Computed values

We ran DFT-r2SCAN on Mg2Hg2RuO6 (C2/m, no. 12) and found that its average net Bader charge per Mg atom is 1.76 e, its average net Bader charge per Hg atom is 0.91 e, its average net Bader charge per Ru atom is 1.83 e and its average net Bader charge per O atom is -1.19 e.
When Sr2ScNi3As4 (P-4m2, no. 115) is calculated with DFT-r2SCAN, the average net Bader charge per Sr atom is 1.39 e, the average net Bader charge per Sc atom is 1.54 e, the average net Bader charge per Ni atom is -0.17 e and the average net Bader charge per As atom is -0.95 e.
When Hf2ZrCu6 (P6/mmm, no. 191) is calculated with DFT-r2SCAN, the average net Bader charge per Hf atom is 1.38 e, the average net Bader charge per Zr atom is 1.34 e and the average net Bader charge per Cu atom is -0.68 e.
When LaPtAl (Pnma) is calculated with DFT-r2SCAN, the average net Bader charge per La atom is 1.43 e, the average net Bader charge per Pt atom is -2.70 e and the average net Bader charge per Al atom is 1.27 e.
We ran DFT-r2SCAN on ordered CaSe0.5S0.5 (P4/nmm, no. 129) and found that its average net Bader charge per Ca atom is 1.51 e, its average net Bader charge per Se atom is -1.49 e and its average net Bader charge per S atom is -1.53 e.
When C8H7ClN2 (C2/c, no. 15) is calculated with r2SCAN+rVV10, the average net Bader charge per C atom is 0.30 e, the average net Bader charge per H atom is 0.08 e, the average net Bader charge per N atom is -1.35 e and the average net Bader charge per Cl atom is -0.27 e.
When U4Os7Ge6 (Im-3m, no. 229) is calculated with DFT-r2SCAN, the average net Bader charge per U atom is 1.58 e, the average net Bader charge per Os atom is -0.71 e and the average net Bader charge per Ge atom is -0.22 e.
When PbZnCl4 (I4_1/amd, no. 141) is calculated with r2SCAN+rVV10, the average net Bader charge per Pb atom is 1.40 e, the average net Bader charge per Zn atom is 1.19 e and the average net Bader charge per Cl atom is -0.65 e.
We ran DFT-r2SCAN on Ti3Se5 (P-1, no. 2) and found that its average net Bader charge per Ti atom is 1.63 e and its average net Bader charge per Se atom is -0.98 e.
We ran DFT-r2SCAN on ScTi2 (Cmcm) and found that its average net Bader charge per Sc atom is 1.13 e and its average net Bader charge per Ti atom is -0.57 e.
We ran r2SCAN+rVV10 on AuAsTe2 (P2, no. 3) and found that its average net Bader charge per Au atom is -0.20 e, its average net Bader charge per As atom is 0.19 e and its average net Bader charge per Te atom is 0.01 e.
We ran DFT-r2SCAN on Ba2MgIn3 (Fmmm) and found that its average net Bader charge per Ba atom is 1.18 e, its average net Bader charge per Mg atom is 1.03 e and its average net Bader charge per In atom is -1.13 e.